Simulation summary

Calculations on Pm-3m TmAu(110) on Ia-3d Y3Al5O12(110) with r2SCAN+rVV10 yield an interface dipole potential step ΔV of 1.27 eV. With r2SCAN+rVV10, we obtain for I4/mmm TiAl3(112) on P41212 SiO2(101) (remark: this method failed a lab check: work of separation) a work of separation of 1.78 J m⁻². With r2SCAN+rVV10, we obtain for CaFeSi [#67] an asymmetry parameter of the electric field gradient at Si of 0.63. Calculations on 197Au Mössbauer spectroscopy of Pt₆AuZn [#123] with r2SCAN yield a nuclear quadrupole splitting of Au of 0.11 mm/s, a principal EFG component V_zz at the Au site of 1.02 ×10²¹ V/m² and an asymmetry parameter of the electric field gradient at Au of 0.00. With r2SCAN, we obtain for MgIr₄B₄ [#137] a principal EFG component V_zz at the Ir site of -7.13 ×10²¹ V/m² and an asymmetry parameter of the electric field gradient at Ir of 0.97. With r2SCAN+rVV10 with HSE06 band edges, we obtain for Pa-3 PtAs2(100) on P42/mnm GeO2(110) a valence band lineup (PtAs₂ measured from GeO₂) of 2.44 eV and a conduction band lineup (PtAs₂ measured from GeO₂) of -0.67 eV. With r2SCAN+SOC, we obtain for Sc4Co3Au [P4/mmm] an orbital moment per Sc atom (M ∥ c) of -0.015 Bohr magnetons, a Sc orbital moment for magnetization along the a axis of -0.020 Bohr magnetons and an Au orbital moment for magnetization along the a axis of 0.022 Bohr magnetons. With r2SCAN, we obtain for 193Ir Mössbauer spectroscopy of Cs₂PdIrO₆ [#164] a nuclear quadrupole splitting of Ir of -0.38 mm/s, a principal EFG component V_zz at the Ir site of -2.45 ×10²¹ V/m² and an asymmetry parameter of the electric field gradient at Ir of 0.00. With r2SCAN, we obtain for Na₃B₃O₅(OH)₂ [#62] (for T = 300 K) a κ_L along a of 2.6 W m-1 K-1, a κ_lat (b axis) of 2.4 W m-1 K-1 and a lattice thermal conductivity along the c axis of 1.6 W m-1 K-1. Calculations on hole transport in Cu₂ZnGeSe₂S₂ [#42] with HSE06+SOC yield a thermoelectric power (TEP) at 300 K with doping of 1e+18 per cubic centimetre of 454 μV/K, a thermoelectric power (TEP) at 300 K with doping of 1e+19 per cubic centimetre of 262 μV/K, a thermoelectric power (TEP) at 300 K with doping of 1e+20 per cubic centimetre of 108 μV/K and a thermoelectric power (TEP) at 300 K with doping of 1e+21 per cubic centimetre of 64 μV/K. Calculations on Tl₃IrF₆ [#71] with r2SCAN yield a principal EFG component V_zz at the Ir site of 4.93 ×10²¹ V/m², an asymmetry parameter of the electric field gradient at Ir of 0.49, an Ir quadrupolar coupling constant C_Q (absolute value) of 97.3 MHz and a max. NQR freq. (Ir) of 50.6 MHz. With r2SCAN+SOC, we obtain for Ni5Pt7 [Pmm2] a magnetocrystalline anisotropy constant of 1.27 MJ/m³, a magnetocrystalline anisotropy energy of 0.26 meV per magnetic atom, a μ₀H_a of 6.5 T, a hardness parameter κ of 2.59 and a theoretical maximum energy product of 47 kJ/m³. Calculations on NiIr2Se5 [Cmcm] with r2SCAN+rVV10 yield an asymmetry parameter of the electric field gradient at Ni of 0.28, a principal EFG component V_zz at the Ir site of 10.5 ×10²¹ V/m² and an asymmetry parameter of the electric field gradient at Ir of 0.01. Calculations on n-type carriers in magnesium monosulfide [#160] with HSE06+SOC yield a thermoelectric power (TEP) at 300 K with doping of 1e+18 per cubic centimetre of -325 μV/K and a thermoelectric power (TEP) at 300 K with doping of 1e+19 per cubic centimetre of -145 μV/K. With r2SCAN+SOC, we obtain for TiNb₆V [#65] a magnetocrystalline anisotropy constant of 0.014 MJ/m³ and a magnetocrystalline anisotropy energy of 0.012 meV per magnetic atom. Calculations on Te on the As site in As₂TeSe₂ [#12] (4i, frac. coords. 0.12 0 0.43, growth conditions minimizing the defect's E_form) with r2SCAN+rVV10 with HSE06 band edges yield a formation energy (E_F = E_g/2) of 0.56 eV. Calculations on Ag2MgAsS4 [I-4] with r2SCAN yield an elastic stiffness C11 of 69.1 GPa, an elastic stiffness C12 of 53.3 GPa, an elastic stiffness C13 of 51.2 GPa, an elastic stiffness C33 of 58.7 GPa, an elastic stiffness C44 of 7.1 GPa and an elastic stiffness C66 of 6.1 GPa. Calculations on Mg₃CrRh₄ [#123] with r2SCAN+SOC yield a magnetocrystalline anisotropy constant of 0.14 MJ/m³ and a magnetocrystalline anisotropy energy of 0.10 meV per magnetic atom. Calculations on CaIrN [#131] with r2SCAN yield a principal EFG component V_zz at the Ir site of -57.5 ×10²¹ V/m² and an asymmetry parameter of the electric field gradient at Ir of 0.10. Calculations on GaN/In0.25Al0.625Ga0.125N on GaN(0001) with HSE06+SOC (remark: the electron barrier from the first layer into the second missed its lab check) yield a conduction band lineup (In₀.₂₅Al₀.₆₂₅Ga₀.₁₂₅N measured from GaN) of -0.067 eV. Calculations on the P2₁2₁2₁ Rb₂S₅(001)/Fm3̄m PbSe(100) interface with r2SCAN+rVV10 with HSE06 band edges (remark: this method missed its lab check) yield a conduction band lineup (Rb₂S₅ measured from PbSe) of 1.33 eV. With r2SCAN shifted to the HSE06 gap, we obtain for Na4Cr3NpS8 [R-3m] an index of refraction at 589 nm of 1.90. Calculations on Mn₂Fe₃Zn [#123] with r2SCAN+SOC yield a magnetocrystalline anisotropy constant of -1.52 MJ/m³ and a magnetocrystalline anisotropy energy of -0.15 meV per magnetic atom. With r2SCAN, we obtain for 197Au Mössbauer spectroscopy of Au₂ZnGa₂ [#194] a nuclear quadrupole splitting of Au of -2.51 mm/s, a principal EFG component V_zz at the Au site of -23.6 ×10²¹ V/m² and an asymmetry parameter of the electric field gradient at Au of 0.00.